wurtzite zinc oxide, C_O, charge 0, spin 1, about C1 symmetry, nucleus: Zn with 3 O at 1.96 to 2.00 Å and 1 C at 2.01 Å, 2.01 Å from the atom with the most spin | r²SCAN on HSE06 geometries (remark: the isotropic part lacks core polarization) | isotropic ⁶⁷Zn hyperfine coupling a 12.9 MHz | axial ⁶⁷Zn hyperfine coupling b (A∥ = a + 2b) 4.81 MHz